Simulation summary

When GeU2 (Pnma) is calculated with DFT (r2SCAN), the density is 14.05 g/cm³, the energy above competing phases is 46 meV/atom, the cohesive energy is 5.20 eV/atom and the states at Fermi level is 1.19 per eV per atom.
We ran r2SCAN+rVV10 on ordered PbTe0.5Se0.5 (Pm) and found that its density is 8.02 g/cm³, its energy above competing phases is 33 meV/atom and its cohesive energy is 3.40 eV/atom.
When NaSe2Y (Fd-3m) is calculated with DFT (PBE), the density is 4.33 g/cm³, the energy above competing phases is -122 meV/atom and the cohesive energy is 4.35 eV/atom.
We ran rev-vdW-DF2 on ditellurium bromide (I4/mmm) and found that its density is 4.56 g/cm³, its energy above competing phases is 180 meV/atom and its states at Fermi level is 0.64 per eV per atom. Measurements on Te2Br (Pnma) find a density of 5.8 g/cm³ (single crystal, X-ray density, X-ray diffraction).
When MnAsO4·H2O (C2/c) is calculated with DFT (PBEsol), the density is 3.70 g/cm³.
When rubidium lead trichloride (P4/mbm) is calculated with r2SCAN+rVV10, the density is 3.98 g/cm³, the energy above competing phases is 47 meV/atom and the cohesive energy is 3.35 eV/atom.
We ran DFT (PBE) on AlB2LuO6 (C2/c) and found that its density is 6.11 g/cm³, its energy above competing phases is 43 meV/atom and its cohesive energy is 6.72 eV/atom.
We ran DFT (r2SCAN) on CuGa2Li (Fm-3m) and found that its density is 6.37 g/cm³, its cohesive energy is 2.98 eV/atom and its states at Fermi level is 0.234 per eV per atom.
When MnRhZn (I4mm) is calculated with DFT (r2SCAN), the density is 8.90 g/cm³, the cohesive energy is 3.78 eV/atom and the states at Fermi level is 0.361 per eV per atom.
When Bi2Np3Ru4Zr3 (P4/mmm) is calculated with DFT (PBE), the density is 11.81 g/cm³, the energy above competing phases is 69 meV/atom, the cohesive energy is 5.79 eV/atom and the states at Fermi level is 1.60 per eV per atom.
When Ca2Ge2MnRu (P-4m2) is calculated with DFT (r2SCAN), the density is 5.17 g/cm³, the cohesive energy is 4.12 eV/atom and the states at Fermi level is 0.459 per eV per atom.
We ran rev-vdW-DF2 on rocksalt silver bromide (Fm-3m) and found that its density is 6.51 g/cm³ and its energy above competing phases is -31 meV/atom. In experiments on AgBr (Fm-3m), the density is 6.47 g/cm³ (face centered cubic).
We ran r2SCAN+U on Ba4Fe3O8 (I4/mmm) and found that its density is 5.96 g/cm³ and its energy above competing phases is 13 meV/atom.
When LuZn4 (I4/mmm) is calculated with DFT (r2SCAN), the density is 8.50 g/cm³, the cohesive energy is 2.33 eV/atom and the states at Fermi level is 0.44 per eV per atom.
We ran r2SCAN+U on CsCrO3Br (C2/m) and found that its density is 3.47 g/cm³ and its energy above competing phases is 86 meV/atom.
When Br6Cr3FTe (P3m1) is calculated with r2SCAN+rVV10, the density is 4.73 g/cm³, the energy above competing phases is 78 meV/atom and the cohesive energy is 3.29 eV/atom.